Calculated properties

formula & space group & case & method & remark & result \\
\hline
α-quartz silicon dioxide & - & S–H complex (S$_{\mathrm{O}}$–H$_{\mathrm{i}}$), N↑ − N↓ equivalent to 1 μB at q = 0 and 0 μB at q = -1, higher-lying local minimum at q = 0 & HISS & one charge is never the lowest (negative U); such values missed their lab check & Franck–Condon relaxation energy in charge state 0 after a vertical transition from charge state -1 1.49 eV; Franck–Condon relaxation energy in charge state -1 after a vertical transition from charge state 0 1.32 eV \\
F substituting for O at the 180° domain wall on (21-30) in wurtzite ZnO & - & kinked IDB*, kink spacing 2½ cells, migrating by kink motion, charge state +1, one defect per 89 Å² of wall & r2SCAN on r2SCAN+rVV10 geometries & not checked against measurements; uncorrected for its images' field, which can attract the wall & easier-direction activation barrier for a domain-wall step across the defect 0.326 eV; migration barrier for the domain-wall step through the defect, harder direction 0.328 eV; overall DW propagation barrier across the defect site (easier direction) 0.638 eV; overall activation energy for the domain wall to cross the defect, harder direction 0.684 eV \\
a shorted capacitor of wurtzite Al0.67Sc0.33N (0001) between Ti-ended TiN(111) electrodes & - & 8 cation planes thick, ordered alloy with zigzag chains of the rarer cation, rock-salt TiN strained to fit the film, abrupt single-domain model, with Sc in place of all the outermost cations at its top interface, polarized away from the top interface, planes counted from the interface that the polarization points away from & r2SCAN+rVV10 & not checked against measurements; the electrode is strained by up to 5.6% & polar cation–anion offset (out of plane, cation plane no. 7) 0.56 angstrom; polar cation–anion offset (out of plane, cation plane no. 8) 0.60 angstrom \\
amorphous mixed oxide of indium, gallium and zinc in the atomic proportions 2:1:2 & - & O atom (bonded to 3 In; 3.25 Å from the defect) at an O vacancy with one H 2.9 Å away (charge -1; as H on metal; the missing O was bonded to 2 Ga and 1 Zn; the metals nearest to the vacant site are In at 2.1 Å, In at 2.1 Å, Zn at 2.2 Å, Zn at 3.3 Å and Ga at 3.4 Å) & HSE06 on r2SCAN geometries & such values missed their lab check; a learned potential made the glass; it may ionize in a larger cell; metals trap two of the electrons, and in HSE06 such forms are almost never as stable as charge +1; includes a lasting rearrangement of the glass & C_Q (e²qQ/h) of ¹⁷O 3.98 MHz \\
GeH(GeH$_{3}$)$_{2}$-GeH$_{3}$ as a germanium cluster model, Ge-Ge bond oxidized by H$_{2}$O$_{2}$(aq) with HCl(aq) & - & +3 explicit H2O, [preassociated etchant] = 1 M, one-step oxidation & LC-ωPBE-D3(BJ)/SMD//B3LYP-D4 & this method missed its lab check; the change with temperature is unreliable; ωB97M-V's barriers for Ge and SiGe are far above those from measured etch rates & log10(k$_{Eyring}$/s⁻¹) per bond at 80 °C with 1 mol/L pre-associated etchant -15.0 \\
reaction Rh(C2H4)2(Cp)* → Rh(cyclo[CCHCHCHCH])(C2H4)2* + H* on Rh(211) precovered with 11.2 H per nm² & - & supercell area of 1.78 nm² & harmonic transition-state theory on rev-vdW-DF2 & this method missed its lab check on clean surfaces' barriers; may be too fast, as any rise to the separated fragments isn't counted & log10(reaction probability per collision from the gas) at 300 °C, site blocking by the layer ignored 0.0 \\
alpha-Al2O3 & R-3c & C on Al's site next to Ga on Al's site, charge 0, spin 1/2, about C1 symmetry, nucleus: O with 4 Al at 1.84 to 1.97 Å, 2.57 Å from the atom with the most spin & r2SCAN on HSE06 geometries & this charge is never the stable one & quadrupolar coupling constant χ of oxygen-17 2.52 MHz; integrated spin magnetization in the atom's Voronoi volume 0.017 electrons \\
wurtzite aluminium nitride & - & As incorporated on the Al sublattice, total magnetic moment 0 μB for q = +2 and 1 μB for q = +1 & HSE06 & one charge is never the lowest (negative U); such values missed their lab check & full width at half maximum of the emission band at 0 K for hole capture at charge +1 0.74 eV \\
aqueous-phase [Pt(C$_{2}$O$_{4}$)(OH)$_{2}$(H$_{2}$O)$_{2}$] & - & octahedral, singlet, ligand bound by 2 carboxyl O; ligand, in any protonation state: oxalate & B3LYP-D4/C-PCM with no outer waters & - & O–H bond length for the most positively charged H 0.978 angstrom; zero-point vibrational energy 278.3 kJ mol⁻¹; coordination number of Pt 6 \\
Mo3Si & Pm-3n & Ir on Si's site, rich limits set by the pure elements or spontaneous vacancies, ignoring other compounds & optB86b-vdW on r2SCAN geometries & not checked against measurements & dissolution energy of Ir from bulk Ir (Mo-rich) -0.21 eV; dissolution energy of Ir from bulk Ir (Si-rich) 1.02 eV \\
Ir(111), with a quarter layer of O in fcc hollows (2×2) & - & Cl atom (bonded to 3 Ir of the surface) of reacted MoOCl4 (split into Cl3MoO (on Ir and O) and Cl (on Ir)), coverage 0.98 per nm² & r2SCAN+rVV10 & other products may be lower & shortest Cl–Ir bond length to the surface 2.45 angstrom; length of the longest bond from chlorine to surface iridium 2.54 angstrom; height above the topmost non-hydrogen atom of the adsorbate-free surface 0.7 angstrom \\
elemental silicon-I & - & Au–Si complex (Au$_{\mathrm{Si}}$–Si$_{\mathrm{i}}$), total magnetic moment 0 μB for q = +1 and 1 μB for q = 0 & HSE06 & it has rearranged away from the named sites; one charge is never the lowest (negative U); one vibration describes it poorly; from an extrapolated curve; such values missed their lab check & electron–phonon coupling strength (Huang–Rhys factor) in charge state 0, from the geometry of charge state +1 23 \\
H$_{2}$O* → OH* + H* on Ru(0001) with 3.1 Me-amd per nm² & - & 1.59 nm² cell, Me-amd: N,N'-dimethylacetamidinate & harmonic transition-state theory on optB88-vdW//rev-vdW-DF2 & the same calculation in rev-vdW-DF2 missed its lab check on clean surfaces' barriers; any barrier to entering the layer is left out & log10(reaction probability per collision from the gas) at 300 °C, site blocking by the layer ignored -2.0 \\
Mo5Si3 & I4/mcm & interstitial N next to a vacancy of Mo, vacancy on the 16k Mo site, in a hole beside the vacant site & RPBE + defect scattering theory & not checked against measurements & direction-averaged residual resistivity per atomic percent in the dilute limit 59.8 μΩ cm per at.% \\
cleavage of Si$_{2}$H$_{6}$* to 2 SiH$_{3}$* on Si-terminated NiSi$_{2}$(111) at 1.7 PF$_{3}$ nm⁻² precoverage & - & supercell area of 1.15 nm² & harmonic transition-state theory on RPBE//rev-vdW-DF2 & only an estimate, as no saddle converged; the reactant is unbound in this method, so this means little & log10 of the forward rate constant in s⁻¹ at 200 °C 1.0; log10 of the forward rate constant in s⁻¹ at 300 °C 2.8; log10 of the forward rate constant in s⁻¹ at 400 °C 4.1 \\
Cu (copper) & Fm-3m, no. 225 & cleavage along a (111) plane doped with In at Cu sites, 1 In per 3 primitive in-plane unit cells (planar density 6.03 × 10¹⁴ cm⁻²), electrically neutral cell, fracture plane between layers initially 2.06 Å apart & r2SCAN & - & traction at a rigid opening displacement of 0.25 Å 13.7 GPa; traction at a rigid opening displacement of 0.45 Å 16.2 GPa; traction at a rigid opening displacement of 0.65 Å 15.4 GPa; traction at a rigid opening displacement of 0.9 Å 12.9 GPa; traction at a rigid opening displacement of 1.4 Å 7.72 GPa; traction at a rigid opening displacement of 2.2 Å 2.34 GPa \\
(10-10) surface of GaN, capped with one OH per top-layer Ga and one H per top-layer N, in which 1.0 OH per nm² have been replaced by Br & - & reaction OH(surface) + 1/2 Br2(g) → Br(surface) + 1/2 O2(g) + 1/2 H2(g), 0.99 nm² supercell & rev-vdW-DF2//r2SCAN+rVV10 & not checked against measurements & average ΔE of reaction over the coverage range from zero to the present coverage 1.33 eV \\
TiN(001)/monoclinic HfO$_{2}$(010)/TiN(001) capacitor with excess oxygen (7.5 atoms/nm²) & - & Ti atom (bonded to 3 O at 1.92 to 2.19 Å and 3 N at 2.12 to 2.25 Å; bonded to the added O; 0.4 Å outside the electrode's outer plane) at O on N's site (0.3 Å into the electrode from the electrode's outer plane) in a stack & r2SCAN ΔSCF & atoms' shifts narrowly missed their lab check; one small model of the interface & change in the same atom's Ti 2p binding energy on introducing the defect 0.16 eV \\
a shorted capacitor of polar (Pca21) Hf0.5Zr0.5O2 (001) between Ti-ended TiN(111) electrodes & - & 8 cation planes thick, ordered alloy, rock-salt TiN strained to fit the film, single domain, polarization counted from cubic fluorite, with Al in place of all the outermost cations and 1/2 O removed for each outermost cation at its top interface, polarized toward the top interface & TASK on r2SCAN+rVV10 geometries & not checked against measurements; an interface reacted & out-of-plane electric field in the film (negative when opposite to the polarization) -2.6 MV/cm \\
t-tellurium & - & interstitial Ta atom & DD-RSH-CAM & an unsure finite-size correction; a lower state may be missing; spin-orbit coupling matters here, and is left out; less sure for a partly filled d or f shell; a charge may not be stable; this method missed its lab check & E$_{CBM}$ - E(0/-) 0.03 eV \\
Si-centred dangling bond with C₃ back-bonds near the nitrogen-incorporated SiO$_{2}$/4H-SiC polar-face interfaces & - & 0.7 Å into the 4H-SiC from interface 1, the Si face, (0001), of 4H-SiC against nitrided SiO2, total charge 0, reaction: Si-H + HCl → Si-Cl + H2 & HSE06 & one path at one site in one model; not checked against measurements & activation barrier in the forward direction 1.17 eV \\
Al$_{2}$O$_{3}$/As-terminated In$_{0.5}$Ga$_{0.5}$As(001) & - & Ga atom (bonded to 1 O at 1.82 Å and 3 As at 2.50 to 2.61 Å; bonded to the added O; 2.5 Å into the In0.5Ga0.5As from the interface) at an As dangling bond (backed by one As, one Ga and one In) with O in place of the As (charge -2; 1.6 Å into the In0.5Ga0.5As from the interface) in a stack & HSE06 ΔSCF & atoms' shifts narrowly missed their lab check; one small model of the interface; the alloy is an ordered stand-in; includes a wider rearrangement of the stack & change in the same atom's Ga 2p binding energy on introducing the defect -0.82 eV \\
NiAl (nickel monoaluminide) & Pm-3m, no. 221 & Nb randomly substituted for Al, 24% of Al sites or 11.8 defects per 100 total sites, initial magnetic moments parallel, no phonons, isotropic average & PBEsol + Kubo-Greenwood & - & spin-up residual resistivity (spin parallel to the initial moments) 230 μΩ·cm; residual resistivity ρ_↓ of the spin channel antiparallel to the initial magnetic moments 230 μΩ·cm \\
gaseous AuBr & - & name: gold monobromide & ωB97M-V//ωB97X-D3(BJ) & - & AEA 2.02 eV \\
Pb-doped β-Ga$_{2}$O$_{3}$ (C2/m, 1.67% of Ga sites substituted, 6.3×10²⁰ cm⁻³) & - & ordered array of neutral impurities, 6 nearest-neighbor O, pure host's r2SCAN lattice, local symmetry C$_{s}$, spin-orbit coupling neglected & TASK on r2SCAN geometries & not checked against measurements; another form is close in energy, and other methods may prefer it & theoretical mean energy of the in-gap dopant band (minority spin, VBM = 0) 3.11 eV; theoretical low-energy edge of the spin-minority impurity band (IB) in the forbidden gap, measured from the VB top 3.02 eV; theoretical minority-spin in-gap impurity band maximum above the valence band edge 3.13 eV; occupancy of the minority-spin in-gap impurity band 0.0 %; Pb site-projected character of the minority-spin impurity band (IB) within the bandgap 40 %; proportion of the impurity-induced minority-spin gap states on the lead atom's nearest neighbours 48 % \\
4H-SiC & P63mc & Ge on Si's site next to Mg on Si's site, on the hexagonal site of Si and the quasi-cubic site of Si, net spin 1 μB at charge -1 and 0 μB at charge -2 & HISS & the pair isn't bound at some charges; such barriers missed their lab check, and real ones can be far lower & classical barrier to electron trapping by the defect in charge state -1, from configuration-coordinate curves 1.39 eV; non-radiative electron-capture barrier by Marcus theory, starting from charge state -1 1.61 eV; Marcus hole-capture barrier, q = -2 0.56 eV \\
amorphous mixed oxide of indium, gallium and zinc in the atomic proportions 3:2:1 & - & O atom (bonded to 1 In, 1 Ga and 1 Zn; 3.28 Å from the defect) at an O vacancy holding two H (charge +2; as one H on metal and a hydroxyl; the missing O was bonded to 1 In, 1 Ga and 1 Zn; nearest metals Zn at 1.9 Å, Ga at 1.9 Å, In at 2.3 Å, Ga at 3.3 Å and In at 3.7 Å) & LAK on r2SCAN geometries & such values missed their lab check; a learned potential made the glass & C_Q (e²qQ/h) of ¹⁷O -3.22 MHz \\
gallium zinc oxide (amorphous, 1 Ga per 2 Zn) & - & O atom (bonded to 2 Ga and 1 Zn at 1.83 to 2.11 Å), quenched sample no. 5, free of defects & LAK on r2SCAN geometries & such values missed their lab check; a learned potential made the glass & C_Q (e²qQ/h) of ¹⁷O 4.29 MHz \\
reduced-density amorphous InGaZnO$_{4}$ (ρ = 5.24 g cm⁻³) & - & In atom (neighbours O at 2.09, 2.10, 2.15, 2.18 and 2.22 Å; nearest metal Zn at 3.21 Å; 3.49 Å from the defect) at an O vacancy with one H 4.1 Å away (charge 0; as H on metal; the missing O was bonded to 2 In and 1 Zn; the metals nearest to the vacant site are In at 1.8 Å, In at 1.9 Å, Zn at 2.2 Å, Zn at 2.5 Å and In at 3.5 Å) & r2SCAN & a learned potential made the glass; this form is never the stable one in HSE06 & s-orbital spin population in the atom's PAW sphere 0.002 electrons; l = 1 projected spin population in the atom's PAW augmentation sphere 0.000 electrons; d component of the site-projected spin magnetisation (PAW sphere) 0.000 electrons \\
hydroxylated monoclinic ZrO$_{2}$(001), with 7.5 bridging OH per nm², after replacing 5.6 OH per nm² by Br & - & 1.07 nm² supercell & r2SCAN+rVV10 & - & change in vacuum level on surface modification, aligned to the potential in the slab interior 1.53 eV \\
gallium zinc oxide (amorphous, 1 Ga per 1 Zn) & - & Ga atom (bonded to 4 O at 1.82 to 1.88 Å) (the 3rd highest in coupling of 3 such), quenched sample no. 4, free of defects & LAK on r2SCAN geometries & such values missed their lab check; a learned potential made the glass; the sign means little, as η is near 1 & NQCC C_Q for Ga-71 9.6 MHz \\
second intermediate in the aqueous oxidation of the Ge-Ge bond of Ge(OH)3-GeH3 (a cluster model of germanium) by peracetic acid with HF & - & 3 further explicit waters, etchant at 1 mol/L, its parts already together, multistep oxidation; at this point: adduct & ωB97M-V/SMD//B3LYP-D4 & - & Wiberg bond order between the central Ge and the leaving Ge 0.90; IAO partial charge of the central Ge 1.37 e; net atomic charge of the leaving Ge from IAO population analysis 0.29 e; Ge–F Wiberg index for the newly created bond 0.60 \\